First-principles data

Crystal & Symmetry & Case & Method & d_NN(As–N) at q = +4 [angstrom] & off-centre displacement of the As atom at charge +4 [angstrom] & d_NN(As–N) at q = +3 [angstrom] & off-centre displacement of the As atom at charge +3 [angstrom] & d_NN(As–N) at q = +2 [angstrom] & off-centre displacement of the As atom at charge +2 [angstrom] \\
\hline
YAl3N4 & Cm & As on N's site, an ordered alloy, on the 2a site with 4 Al neighbours at a mean 2.02 Å & DD-RSH-CAM & 2.00 & 1.26 & 1.81 & 0.25 & 1.89 & 0.17 \\